Simulation summary

pseudomorphic Ag bilayer on the Ru(0001) surface; r2SCAN+rVV10 (remark: the added element's arrangement is assumed); work function: 4.69 eV
titanium disilicide (space group Fddd, No. 70), (113) slab, outer planes as cut: Si/Si/Ti/Ti at depths of 0.0/0.6/0.8/1.4 Å, axes: 4.8 × 8.3 × 8.5 Å; r2SCAN+rVV10//rev-vdW-DF2 (remark: not checked against measurements); work function: 4.60 eV [measured: TiSi2 (Fddd): work function = 3.95 eV]
ruthenium monoaluminide (space group Pm-3m, No. 221), (401) slab, unreconstructed, vicinal to Al-ended (100), second lowest-energy edge termination in PBEsol at midway chemical potentials, whose least coordinated atom is Al with 8 neighbours, with 0.5 fewer Al atoms per period than the crystal and its terraces would have; LDA on rescaled PBEsol geometries (remark: not checked against measurements); work function: 4.01 eV
PtAl2 (space group Fm-3m), (111) surface, outer planes as cut: Pt/Al/Al/Pt at depths of 0.0/0.9/2.6/3.4 Å; rev-vdW-DF2 (remark: not checked against measurements); work function: 4.73 eV
VSi2 (space group P6222), (10-13) surface, outer planes as cut: V/Si2/Si/V2 at depths of 0.0/0.3/0.6/0.9 Å; r2SCAN+rVV10//rev-vdW-DF2 (remark: not checked against measurements); work function: 4.52 eV [measured: VSi2 (P6222): work function = 3.2 eV (298 K)]
WAl5 (space group P6322), (10-11) surface, outer planes as cut: Al/W/Al/W at depths of 0.0/0.3/0.6/0.9 Å; RPBE//rev-vdW-DF2 (remark: not checked against measurements); work function: 4.17 eV
copper (space group Fm-3m, No. 225), (5 5 -1) surface plane, non-reconstructed, misoriented from the (110) plane; LDA on rescaled PBEsol geometries (remark: not checked against measurements); work function: 4.78 eV
zirconium disilicide (space group Cmcm, No. 63), (130) slab, outer planes as cut: Zr/Si/Si/Zr at depths of 0.0/0.1/1.0/1.1 Å, axes: 3.7 × 14.8 × 3.7 Å; r2SCAN+rVV10//rev-vdW-DF2 (remark: not checked against measurements); work function: 3.30 eV [measured: ZrSi2 (Cmcm): work function = 3.8 eV (298 K)]
Rh(110) surface; DFT-PBEsol; work function: 4.78 eV
molybdenum (space group Im-3m, No. 229), (301) slab, non-reconstructed, misoriented from the (100) plane; DFT-PBEsol (remark: not checked against measurements); work function: 3.96 eV [measured: Mo (Im-3m): work function = 4.24 eV (average value)]
nickel monosilicide (space group Pnma, No. 62), (101) slab, MnP-type structure, axes b < a < c, 18.8 Å slab, relaxed in the 1×1 cell, cut between atomic planes 0.71 Å apart, with Si outermost on both sides; DFT (r2SCAN); work function: 5.11 eV [measured: NiSi (Pnma): work function = 4.7 eV]
Ti(0001) under 3% of biaxial tension; RPBE; work function: 3.90 eV